First-principles data

Task: estimate the DFT-LDA result for sulfur-site selenium (next to 5 Cd and 1 Sn) in Cd3SnS4 (P4/mmm, no. 123) (1 of 16 replaced) (remark: doubtful: it includes the strain energy of another functional's geometry).
Answer: substitution energy 0.3 eV

Task: estimate the vdW-DF-cx result for Sb substituting for Se (site 1 of 5) in a sheet of Hf3TiS3Se5 (1 in 15) (remark: doubtful).
Answer: work function 5.6 eV

Q: What does TASK give for the (100) surface of MgTl2SiSe4 (I-42m, no. 121) (t_film = 7.9 Å)?
A: The calculated band gap is 2.0 eV.

Task: estimate the DFT (PBEsol) result for MnCoPtNi (Pmmm, no. 47).
Answer: density of states within about 0.4 eV of the Fermi level 1.256 states/eV per atom, spin polarisation near the Fermi level 25.94 % and largest spin moment on one atom 2.864 μB

Task: estimate the r2SCAN+D3(BJ) result for lanthanum-site barium (7-fold site) in La3BiO7 (Cmcm, no. 63) (1 of 12 replaced).
Answer: net spin moment of the cell 1 μB and largest spin moment on one atom 0.774 μB

Q: What does HSEsol give for the (100) surface of AgCuIn2Se4 (I-42m, no. 121) (t_film = 11.8 Å) (remark: doubtful: it includes the strain energy of another functional's geometry)?
A: The surface energy is 0.9 J/m².

Q: What does HISS give for a (100) slab of Ba2TiSe4 (thickness ≈ 7 Å, indices referred to the ordered cell, S substituted for the outermost Se)?
A: The calculated smallest direct gap is 1.026 eV.

Task: estimate the r2SCAN+D3(BJ) result for niobium-site germanium in 1T-niobium(IV) sulfide (1 of 9 replaced).
Answer: density of states within about 0.4 eV of the Fermi level 0.455 states/eV per atom

Q: What does hybrid DFT (HSE06) give for LaScC (Pmmn)?
A: The calculated band gap is 0.0 eV.

Task: estimate the SG4 result for Sc3Cu (Immm).
Answer: density of states within about 0.4 eV of the Fermi level 1.243 states/eV per atom

Q: What does DFT (r2SCAN) give for Ag3CdHg2P3S12 (C2, no. 5)?
A: The volume is 24 Å³ per atom.

Q: What does DFT (PBEsol) give for Fe3Co2Si3 (Cmmm, no. 65)?
A: The density is 7.315 g/cm³, the mean distance to the nearest neighbour is 2.371 Å, the lattice constant a is 5.503 Å, the lattice constant b is 7.820 Å, the lattice constant c is 3.900 Å and the mean distance from Fe to its 8 nearest neighbours is 2.394 Å.